{"formula": "hydroxylated monoclinic HfO2(001), with 7.6 bridging OH per nm²", "case": "band of the antisymmetric Hf-O stretch of O bonded to two Hf and Mo (mixed with the antisymmetric Mo-O stretch of O bonded to two Hf and Mo; the higher in wavenumber of 2 such; one mode per cell) at the reacting site after the step O-H* + O-MoO2Cl* → (O)2MoO2* + HCl (earlier: MoO2Cl2 binds at O-H and loses Cl as HCl), 1.1 nm² cell", "xc": "rev-vdW-DF2", "remark": "such values missed their lab check in r2SCAN+rVV10; the product may have lower forms", "harm. freq. [cm-1]": 638}